Computed values

In3GaS4 (I-42m) was studied in PBE, where its atomic volume equals 25.7 Å3/atom.